Computed values

According to HSE06 + transition-state theory with a kT/h prefactor, a Si dangling bond (backed by two Si and one Ge, a model of the Pb1 centre) near the interface of SiO2 on Si0.75Ge0.25(001) strained to Si (1.0 Å into the Si0.75Ge0.25 from interface 1, total charge -1, reaction: Si-H → bare Si + H in a nearby bond) (remark: one path at one site in one model; the products have a lower arrangement; this method missed its lab check) has a log10 of the zero-point-corrected reverse rate per second (at 125 °C) of 9.7 and a log10 of the zero-point-corrected reverse rate per second (at 400 °C) of 11.2.

At the finite-field PBEsol level, those unreacted Si-H bonds that were held in place (9 per cell) around the step SnH4(g) → SnH3* + H* (at two bonded surface atoms (bare Si and bare Si)) on (110)-oriented silicon with hydrogen surface termination outside the reaction site (cell area 1.3 nm²) (remark: not checked against measurements; each bond is taken as a local mode) shows a summed infrared intensity of their stretches (before the step, field normal to the surface) of 65 km/mol.

According to r2SCAN ΔSCF on HSE06 geometries, an As atom (bonded to 1 Al at 2.43 Å and 3 Ga at 2.45 to 2.46 Å; 4.0 Å from the defect's centre; 4.9 Å into the Al0.25Ga0.75As from the interface) at Ga on As's site (charge 0; spin moment 2 μB; 4.9 Å into the Al0.25Ga0.75As from the interface) in a stack of pseudomorphic Al0.25Ga0.75As on GaAs(001) (remark: atoms' shifts narrowly missed their lab check; one small model of the interface; the alloy is an ordered stand-in; the mean of any spin-split line; includes this model's interface dipole) has a core-level As 3d binding-energy shift (relative to the mean line inside the GaAs without the defect) of -0.21 eV.

At the DFT (PBEsol) level, Se on As's site next to a vacancy of As in zinc-blende GaAs in F-43m (in the lowest form on its migration path) (remark: the pair may not be bound; a rival form or path lies close; the same calculation in r2SCAN missed its lab check) shows a lowest principal value of the elastic dipole (positive if it expands the crystal) (charge +2, Fermi level at the valence band top) of -7.2 eV, a middle principal value of the elastic dipole (positive if it expands the crystal) (charge +2, Fermi level at the valence band top) of 0.1 eV and a highest principal value of the elastic dipole (positive if it expands the crystal) (charge +2, Fermi level at the valence band top) of 2.0 eV.

According to hybrid DFT (HSE06), Ta on S's site in free-standing monolayer 2H-WS2 (remark: such sites, shapes and spins missed their lab check) has a net spin moment (charge +1) of 0.0 μB, a distance from the Ta atom to its nearest neighbour, W (charge +1) of 2.56 Å, a Bader charge of the Ta atom (charge +1) of 1.04 e, a net spin moment (charge 0) of 1 μB, a distance from the Ta atom to its nearest neighbour, W (charge 0) of 2.61 Å and a Bader charge of the Ta atom (charge 0) of 0.94 e.

At the HSE06 on r2SCAN geometries level, an O atom (bonded to 1 In and 2 Zn at 1.93 to 2.06 Å) in amorphous phase of In-Ga-Zn-O with 3:2:1 cation stoichiometry (defect-free, melt-quenched sample 4) (remark: such values missed their lab check; a learned potential made the glass) shows a quadrupole coupling C_Q of ¹⁷O of 3.82 MHz.

At the harmonic transition-state theory on rev-vdW-DF2 level, the elementary step HCOOH* → HCO* + OH* over Ru(0001) in the presence of 5.9 preadsorbed CO species per nm² (surface cell area 1.02 nm²) (remark: this method missed its lab check on clean surfaces' barriers; any barrier to entering the layer is left out) shows a log10 of the reaction probability per collision from the gas (300 °C, if the layer doesn't block it) of -0.5.

At the DFT (r2SCAN) level, an O atom (bonded to 3 In and 1 Ga at 1.92 to 2.34 Å) in amorphous phase of In-Ga-Zn-O with 4:1:1 cation stoichiometry (defect-free, melt-quenched sample 6) (remark: such values missed their lab check; a learned potential made the glass; the sign means little, as η is near 1) shows a quadrupole coupling C_Q of ¹⁷O of 1.81 MHz and a field-gradient asymmetry η of 0.99.

According to r2SCAN+rVV10//rev-vdW-DF2, the decomposition of surface-bound SiHCl₃ to surface-bound SiCl₃ and H on Si-terminated IrSi(011) (b < a < c) bearing an Cl precoverage of 7.6 per nm² (surface cell area 1.57 nm²) (remark: the same calculation in rev-vdW-DF2 missed its lab check on clean surfaces' barriers; the layer rearranges into a higher form than its reference, and a lower one may exist) has an activation barrier from the adsorbed reactant of 1.08 eV, an energy of the transition state relative to the gas-phase reactant of 0.76 eV and an energy of the transition state less that on the clean surface, both relative to the gas of 1.29 eV.

At the r2SCAN ΔSCF on r2SCAN+rVV10 geometries level, a C atom (in C4H13HfN2O; bonded to 3 H and N; one of 4 alike) of the adsorbed product of the step O-Hf(NMe2)3* + H2O → O-Hf(NMe2)2(OH)* + HNMe2 (earlier: Hf(NMe2)4 binds at O-H and loses NMe2 as HNMe2) on amorphous HfO₂ surface at a coverage of 6.7 OH per nm² (adsorbate coverage of 0.84 per nm²) (remark: not checked against measurements; one small patch, and a learned potential made the glass; the product may have lower forms) shows a core-level C 1s binding-energy shift (relative to C bonded to 3 H and N in gaseous Hf(NMe2)4, a mean over 8 such atoms) of -0.91 eV, an initial-state part of the C 1s shift (relative to C bonded to 3 H and N in gaseous Hf(NMe2)4, a mean over 8 such atoms) of 0.12 eV and a final-state (screening) part of the C 1s shift (relative to C bonded to 3 H and N in gaseous Hf(NMe2)4, a mean over 8 such atoms) of -1.03 eV.

At the ωB97X-D3(BJ) level, the transition structure for formation of RuH(O)F₃ and SiHCl₂F via gas-phase ligand exchange of RuOF₄ with SiH₂Cl₂ (singlet pathway) shows a Ru-F distance (breaking bond) of 1.98 Å, a Ru-F Mayer bond order (breaking bond) of 0.49, a Si-H distance (breaking bond) of 1.56 Å, a Si-H Mayer bond order (breaking bond) of 0.56, a Ru-H distance (forming bond) of 1.88 Å and a Ru-H Mayer bond order (forming bond) of 0.36.

At the B3LYP-D4/C-PCM level, the second saddle point on the aqueous F⁻ cleavage path of the Si-Si bond of Si(OH)₃-SiH₂F (cluster model of silicon) (3 further explicit waters, etchant at 1 mol/L, associative path; at this point: Si-Si breaks and H transfer) shows a Si-Si distance (bond to the leaving group) of 3.297 Å and a magnitude of the imaginary frequency of 77 cm-1.

According to PBEsol ΔSCF on r2SCAN geometries, an O atom (bonded to 1 Hf at 2.06 Å, 2 Zr at 2.20 to 2.21 Å and 1 La at 2.59 Å; bonded to the added La; 3.7 Å into the orthorhombic Hf0.5Zr0.5O2 from the electrode's outer plane that the polarization points towards) at La on Hf's site (2.4 Å into the orthorhombic Hf0.5Zr0.5O2 from the electrode's outer plane that the polarization points towards) in a stack of orthorhombic-phase Hf₀.₅Zr₀.₅O₂ layer contacted on both sides by tungsten (001) (remark: atoms' shifts narrowly missed their lab check; one small model of the interface; the shift's zero is unsure by a few tenths of an eV) has a core-level O 1s binding-energy shift (relative to the mean line 3 to 5.5 Å from the metal in the orthorhombic Hf0.5Zr0.5O2 without the defect) of -0.10 eV, an initial-state part of the O 1s shift (relative to the mean line 3 to 5.5 Å from the metal in the orthorhombic Hf0.5Zr0.5O2 without the defect) of 0.02 eV and a final-state (screening) part of the O 1s shift (relative to the mean line 3 to 5.5 Å from the metal in the orthorhombic Hf0.5Zr0.5O2 without the defect) of -0.12 eV.

According to ωB97X-D3(BJ), the gas-phase ligand exchange RhF6 + SiH2I2 → RhF5I + SiH2FI has a transition-state entropy at 298 K and 1 bar (relative to the separated reactants, quartet path, step 2 of 2) of -134.8 J/(mol K) and a zero-point contribution to the transition-state enthalpy (relative to the separated reactants, quartet path, step 2 of 2) of 0.6 kJ/mol.

At the rev-vdW-DF2//r2SCAN+rVV10 level, the reaction Hf(NH3)* + 4 F* → Hf vacancy + HfF4(NH3)(g) at a top Hf atom (originally bonded to 6 F; already out on the surface, 6.3 Å from its lattice site) on fluorinated monoclinic HfO₂(1̄11) surface at a F coverage of 18.3 nm⁻² (rebuilt surface structure, A_cell = 1.31 nm²) (remark: not checked against measurements; the surface has many rebuilt forms, and lower ones may exist; the surface is metastable, as it has a lower form) shows a desorption energy of the etch product of 2.27 eV.

At the PBEsol ΔSCF on r2SCAN+rVV10 geometries level, a surface O atom (bonded to 2 Ta, and to Al of the adsorbate; 2.2 Å below the adsorbate-free surface's top heavy atom) beside the adsorbed product of the step O-H* + O-AlMe(OiPr)* → (O)2Al(OiPr)* + CH4 (earlier: AlMe2(OiPr) monomer binds at O-H and loses Me as CH4) on amorphous Ta₂O₅ surface at a coverage of 4.7 OH per nm² (adsorbate coverage of 0.79 per nm²) (remark: its lab check passed, but had no case like this; one small patch, and a learned potential made the glass; the surface is metastable, as it has a lower form; the product may have lower forms) shows a core-level O 1s binding energy (from the vacuum level of the adsorbate-free surface, calibrated to one measured line) of 535.63 eV and a core-level O 1s binding-energy shift (relative to the substrate's own line) of 0.28 eV.

At the LAK on r2SCAN geometries level, a Ga atom (neighbours O at 1.81, 1.84 and 1.86 Å; nearest metal Ga at 2.84 Å; 1.74 Å from the defect) with the most spin in its sphere at an O vacancy with one H 2.3 Å away (charge 0; as H on metal; the missing O was bonded to 3 Ga; the metals nearest to the vacant site are Ga at 1.6 Å, Ga at 1.7 Å, Ga at 1.9 Å, Zn at 3.2 Å and Ga at 3.3 Å) in amorphous Ga-Zn oxide (Ga:Zn = 5:1) (remark: a learned potential made the glass; this form is never the stable one in HSE06) shows a net s spin on the atom (in its PAW sphere) of 0.087 electrons, a net p spin on the atom (in its PAW sphere) of 0.096 electrons and a net d spin on the atom (in its PAW sphere) of 0.009 electrons.

According to TASK, a terminal O atom attached to only one Si near the a-SiO₂/monolayer MoS₂ heterointerface (at a depth of 0.7 Å in amorphous SiO₂ from interface 2) (remark: one site in one model; one charge is only metastable; includes a wider rearrangement of the stack; the defect moves or rebonds away from this site; the same calculation in HSE06 missed its lab check) has a transition level above valence band of monolayer MoS2 (0/-1) of -0.02 eV.

At the ωB97X-D3(BJ) level, the gas-phase ligand exchange Pt(MeCp)(CH3)3 + SiH(CH3)3 → PtH(MeCp)(CH3)2 + Si(CH3)4 shows a Pt-C distance (reacting bond in the first reactant) of 2.05 Å, a Pt-C Mayer bond order (reacting bond in the first reactant) of 0.95, a Hirshfeld charge on the Pt in the first reactant of 0.49 e, a Si-H distance (reacting bond in the second reactant) of 1.49 Å, a Si-H Mayer bond order (reacting bond in the second reactant) of 0.94 and a Hirshfeld charge on the Si in the second reactant of 0.36 e.

According to PBEsol ΔSCF on r2SCAN+rVV10 geometries, a surface Rh atom (bonded to 9 Rh, and to N of the adsorbate; 0.1 Å above the adsorbate-free surface's top heavy atom) beside intact adsorbed HNEtMe on bare (111)-oriented rhodium surface (adsorbate coverage of 1.01 per nm²) (remark: its lab check passed, but had no case like this) has a core-level Rh 3d5/2 binding energy (from the Fermi level, calibrated to one measured line) of 307.11 eV and a core-level Rh 3d5/2 binding-energy shift (relative to the substrate's own line) of -0.11 eV.

According to PBEsol ΔSCF on r2SCAN+rVV10 geometries, a surface In atom (bonded to 5 O, and to Cl of the adsorbate; 1.3 Å below the adsorbate-free surface's top heavy atom) beside reacted HfCl4 (split into Cl3Hf (on In and O) and Cl (on In)) on hydroxylated (111)-oriented slab of bixbyite In₂O₃ with 3.4 bridged OH groups per nm² (adsorbate coverage of 0.56 per nm²) (remark: its lab check passed, but had no case like this; its calibration, in a metal, may not carry over; other products may be lower) has a core-level In 3d5/2 binding energy (from the vacuum level of the adsorbate-free surface, calibrated to one measured line) of 448.62 eV.

According to hybrid DFT (HSE06), a NH-decorated O vacancy near the interface of amorphous SiO₂ on a β-Ga₂O₃(2̄01) substrate (at a depth of 1.0 Å inside the β-Ga₂O₃, measured from interface 1) (remark: one site in one model; the passivant doesn't stay bonded at the defect; not checked against measurements) has a binding energy (positive if bound) relative to a free NH radical (charge +1 before and after) of 4.70 eV and a binding energy (positive if bound) relative to a free NH radical (Fermi level at the VBM of β-Ga2O3) of 2.06 eV.

At the DFT (r2SCAN) level, an O atom (neighbours Ga at 1.81 Å (which has 4 O), In at 2.14 Å (5 O), In at 2.17 Å (4 O); 3.38 Å from the defect) at an O vacancy (charge 0; the missing O was bonded to 3 In; nearest metals In at 1.8 Å, In at 2.0 Å, In at 2.5 Å, Zn at 3.4 Å and Ga at 3.5 Å) in amorphous phase of In-Ga-Zn-O with 2:3:1 cation stoichiometry (remark: not checked against measurements; a learned potential made the glass; with the core hole its sign may differ) shows an initial-state O 1s binding-energy shift (relative to its element's mean in the defect-free film) of -0.57 eV and an initial-state O 1s binding-energy shift (relative to the same atom without the defect) of -0.45 eV.

At the HISS level, an O vacancy with added 2 F near the interface of amorphous HfO2 on amorphous InGaZnO4 (2.0 Å into the amorphous InGaZnO4 from interface 2) (remark: one site in one model; a nearby site is lower; a lower state of another sort isn't counted; a lower structure may be missing; the defect moves or rebonds away from this site; not checked against measurements) shows a passivation reaction energy (negative if exothermic) exchanging atoms with F2 molecules (Fermi level at mid-gap of amorphous InGaZnO4) of -5.45 eV and a passivation reaction energy (negative if exothermic) from 2 HF, releasing H2 (Fermi level at mid-gap of amorphous InGaZnO4) of 0.63 eV.